Within r2SCAN+rVV10//rev-vdW-DF2, the MoOF/Mo(110) adsorption system (remark: the same calculation in rev-vdW-DF2 missed its lab check) is found to have an adsorption energy (negative if bound) of -5.58 eV and a formation energy (against Mo(s), HF(g), H2O(g) and H2(g)) of -2.18 eV.
CF₃COOH adsorbate on the (101) surface of α-cristobalite SiO₂ bearing 2.4 Me3SiO– and 2.4 OH groups per nm² (molecular adsorption, coverage 0.61 nm⁻²) was studied in HSE06-D3//r2SCAN+rVV10 (remark: not checked against measurements; distant slab atoms move, so it may depend on the cell's size; one of several forms of this termination; at best metastable, as a reacted form is lower in r2SCAN+rVV10), where its adsorption energy (negative if bound) equals -0.81 eV.
HfCl₄ on β-Si₃N₄(0001) with surface coverages of 6.0 NH₂/nm² and 6.0 NH/nm² (molecular adsorption, coverage 0.67 nm⁻²) was studied in RPA@PBEsol//r2SCAN+rVV10 (remark: not checked against measurements), where its adsorption energy (negative if bound) equals -1.17 eV.
Within ωB97M-V//r2SCAN+rVV10, CH3 adsorbed on Si0.5Ge0.5(100)-(2×1), with one H on each dimer atom (coverage 0.82 per nm², intact) (remark: not checked against measurements; one random arrangement of the alloy; at best metastable, as a reacted form is lower in r2SCAN+rVV10; a bond of the surface opens) is found to have an adsorption energy (negative if bound) of -1.39 eV.
Within RPBE//rev-vdW-DF2, the Al(CH₃)₃/Ru(0001) adsorption system (remark: the same calculation in rev-vdW-DF2 missed its lab check; some starts fell apart, so it may be short-lived) is found to have an adsorption energy (negative if bound) of -0.36 eV and a formation energy (against Al(s), CH4(g) and H2(g)) of 1.75 eV.
surface-bound SiF₄ on silicon-terminated C54-TiSi₂(111) was studied in optB88-vdW//rev-vdW-DF2 (remark: the same calculation in rev-vdW-DF2 missed its lab check), where its adsorption energy (negative if bound) equals -0.27 eV and its formation energy (against HF(g), SiH4(g) and H2(g)) equals -5.62 eV.
AlCl₃/Si(111):H, with each top-layer Si bonded to a single H (molecular adsorption, coverage 0.87 nm⁻²) was studied in HSE06-D3//r2SCAN+rVV10 (remark: not checked against measurements; counts from the monomer, though the vapour can be largely dimers), where its adsorption energy (negative if bound) equals -0.82 eV.
Within RPBE-D3//r2SCAN+rVV10, NO precursor or reactant on a fluorinated monoclinic HfO₂(1̄11) surface with 18.3 fluorine atoms per nm² (molecular adsorption, coverage 0.76 nm⁻²) (remark: not checked against measurements; the surface is metastable, as it has a lower form) is found to have an adsorption energy (negative if bound) of -0.15 eV.
Mo(CO)₆ adsorbate on TiN(111) capped with a saturated NH layer in place of the next N layer (molecular adsorption, coverage 1.08 nm⁻²) was studied in RPA@PBEsol//r2SCAN+rVV10 (remark: not checked against measurements; an idealized termination), where its adsorption energy (negative if bound) equals -0.26 eV.
atomic N adsorbed on θ-TaN(0001), with a full layer of NH in the places of the next N (surface coverage 1.12 /nm²) was studied in r2SCAN+rVV10 (remark: not checked against measurements; an idealized termination; a bond of the surface opens), where its adsorption energy (negative if bound) equals -3.42 eV and its adsorption energy (against half a free N2 molecule) equals 1.37 eV.
Within HSE06-D3//r2SCAN+rVV10, CF₂ on fluorinated α-Al₂O₃(0001) with 15.3 bridging F/nm² (molecular adsorption, coverage 0.73 nm⁻²) (remark: not checked against measurements) is found to have an adsorption energy (negative if bound) of -0.14 eV.
Within r2SCAN+rVV10//rev-vdW-DF2, BH₃* on Cl-precovered Rh(111), 4.0 Cl nm⁻² (lateral cell area: 1.01 nm²) (remark: the same calculation in rev-vdW-DF2 missed its lab check on clean surfaces; the slab's lower magnetic state isn't used) is found to have an adsorption energy (negative if bound) of -2.68 eV and a change in adsorption energy from the clean surface (positive if weaker) of 0.36 eV.
H2O adsorbed on Ir(111) precovered with 5.8 O per nm² (1.03 nm² cell) was studied in rev-vdW-DF2 (remark: this method missed its lab check on clean surfaces), where its adsorption energy (negative if bound) equals -0.78 eV and its change in adsorption energy from the clean surface (positive if weaker) equals -0.25 eV.
SiI₂ on the Si-terminated IrSi(011) surface (axes b < a < c) was studied in r2SCAN+rVV10//rev-vdW-DF2 (remark: the same calculation in rev-vdW-DF2 missed its lab check), where its adsorption energy (negative if bound) equals -3.84 eV and its formation energy (against HI(g), SiH4(g) and H2(g)) equals -3.66 eV.
Hf(NMe2)4 adsorbed on a free monolayer of MoS2 (molecular adsorption, coverage 0.72 nm⁻²) was studied in RPBE-D3//r2SCAN+rVV10 (remark: not checked against measurements), where its adsorption energy (negative if bound) equals -0.76 eV.
Within r2SCAN+rVV10, Mo(C6H6)2 adsorbed on amorphous Si2N2O with 1.7 NH2, 3.4 OH and 3.4 NH per nm² (coverage 0.85 per nm², intact) (remark: not checked against measurements; one small patch, and a learned potential made the glass; the surface is metastable, as it has a lower form) is found to have an adsorption energy (negative if bound) of -0.83 eV.
TiCl₄/Ge(111):Cl, with each top-layer Ge bonded to a single Cl (molecular adsorption, coverage 0.80 nm⁻²) was studied in rev-vdW-DF2//r2SCAN+rVV10 (remark: not checked against measurements), where its adsorption energy (negative if bound) equals -0.28 eV.